DFT-PBEsol predicts that La2Ni4Sb2CN in C2/m has a bulk elastic modulus of 124 GPa. DFT-PBEsol gives BeZnTe2 in Cm a bulk elastic modulus of 55 GPa. SevenNet-l3i5 (machine-learned potential) predicts that Mg4Pt4Zn3In in P-43m has a bulk elastic modulus of 86 GPa. r2SCAN+D3(BJ) gives Hf3ZrSe5Te3 in Cm a bulk elastic modulus of 29 GPa. DFT-r2SCAN gives Zr4Ir4SiGe3 in Pm a bulk elastic modulus of 200 GPa. PET-MAD-S 1.6 (machine-learned potential) gives Ba5AuAg4 in P4/mmm a bulk elastic modulus of 32 GPa. SevenNet-0 (machine-learned potential) gives Rb2MgHF3 in Immm a bulk elastic modulus of 32 GPa. DFT-PBEsol gives Pt3B2 in R-3c a bulk elastic modulus of 267 GPa.